r²SCAN+D3(BJ) run on SeF6 [Im-3m], at 6 GPa (remark: without LO-TO splitting) finished: highest optical phonon frequency at Γ = 770 cm-1
DFT (r2SCAN) run on trigonal Cu2GeSb2Sr [#164], +1% (0001) biaxial strain finished: DOS near EF (about ±0.2 eV) = 0.107 states/eV per atom, strain energy = 1.518 meV/atom, direction-averaged in-plane stress σip (positive for tension) = 1.046 GPa